Calculated properties

formula & space group & method & volume [Å³/atom] \\
\hline
AlB5N4P2 & P3m1 & rVV10 & 12.5 \\
cadmium germanium nitride & R3m, No. 160 & PET-MAD-S 1.6 (machine-learned potential) & 13.6 \\